{"formula": "Mg4CdSe5", "sg": "P3m1", "case": "Ag on Cd's site", "xc": "the study of a defect (r2SCAN+rVV10, along one configuration coordinate)", "defect emission linewidth (FWHM) at T = 300 K [eV]": 0.32, "defect electron-phonon coupling strength (Huang-Rhys S)": 9.8}